When a hexagonal BN(0001)/Fe(110) junction is calculated with r²SCAN+rVV10 (remark: an idealized interface; this method failed its lab check), the relaxed-ion A/C of the interface is -4.5 m²/F and the EOT increase with ions allowed to relax is -1.6 angstrom.

When a ferroelectric orthorhombic ZrO2(210)/Al(111) junction is calculated with r²SCAN+rVV10 (remark: an idealized interface; this method failed its lab check), the relaxed-ion A/C of the interface is 0.2 m²/F and the EOT increase with ions allowed to relax is 0.1 angstrom.

We ran r²SCAN+rVV10 on a ScAlN2(110)/Ru(10-11) junction (remark: an idealized interface; this method failed its lab check) and found that its relaxed-ion A/C of the interface is -0.8 m²/F and its EOT increase with ions allowed to relax is -0.3 angstrom.

We ran r²SCAN+rVV10 on P42/mnm TiO2(101) on Fm-3m Rh(111) (remark: it rests on a soft mode; an idealized interface; this method failed its lab check) and found that its relaxed-ion A/C of the interface is -1.0 m²/F and its EOT increase with ions allowed to relax is -0.4 angstrom.

We ran r²SCAN+rVV10 on a MgO(100)/NiAl(110) junction (remark: an idealized interface; this method failed its lab check) and found that its relaxed-ion A/C of the interface is -1.5 m²/F and its EOT increase with ions allowed to relax is -0.5 angstrom.

We ran r²SCAN+rVV10 on a MgF2(100)/Ag(100) junction (remark: an idealized interface; this method failed its lab check) and found that its relaxed-ion A/C of the interface is 0.4 m²/F and its EOT increase with ions allowed to relax is 0.1 angstrom.

When Fm-3m BaF2(110) on P63/mmc Ru(10-10) is calculated with r²SCAN+rVV10 (remark: an idealized interface; this method failed its lab check), the relaxed-ion A/C of the interface is -0.9 m²/F and the EOT increase with ions allowed to relax is -0.3 angstrom.

We ran r²SCAN+rVV10 on a monoclinic HfZrO4(10-2)/WC(11-20) junction (remark: an idealized interface; this method failed its lab check) and found that its relaxed-ion A/C of the interface is 0.7 m²/F and its EOT increase with ions allowed to relax is 0.2 angstrom.

We ran r²SCAN+rVV10 on Pm-3m BaZrO3(100) on Fm-3m NbN(100) (remark: it rests on a soft mode; an idealized interface; this method failed its lab check) and found that its relaxed-ion A/C of the interface is 0.2 m²/F and its EOT increase with ions allowed to relax is 0.1 angstrom.

We ran r²SCAN+rVV10 on I41/amd HfSiO4(110) on P42/mnm RuO2(100) (remark: an idealized interface; this method failed its lab check) and found that its relaxed-ion A/C of the interface is -0.7 m²/F and its EOT increase with ions allowed to relax is -0.2 angstrom.

We ran r²SCAN+rVV10 on a Mg(OH)2(0001)/Rh(111) junction (remark: an idealized interface; this method failed its lab check) and found that its relaxed-ion A/C of the interface is -0.3 m²/F and its EOT increase with ions allowed to relax is -0.1 angstrom.

When Pca21 ZrO2(210) on I41/amd Mo2N(101), which rearranged is calculated with r²SCAN+rVV10 (remark: an idealized interface; this method failed its lab check), the relaxed-ion A/C of the interface is -0.2 m²/F and the EOT increase with ions allowed to relax is -0.1 angstrom.